[LDA] PdAu2In (P4/mmm) (remark: doubtful: it includes the strain energy of another functional's geometry): heat of formation = -0.3 eV/atom
[PBEsol] TiAuAl (P-6m2, No. 187): heat of formation = -0.5 eV/atom
[r2SCAN] Rb2CuF5 (P4/mmm, No. 123) (remark: not the ground state): heat of formation = -2.4 eV/atom
[vdW-DF2] GaAl4N2Sb3 (I-4m2, No. 119) (remark: doubtful: it includes the strain energy of another functional's geometry): heat of formation = -0.2 eV/atom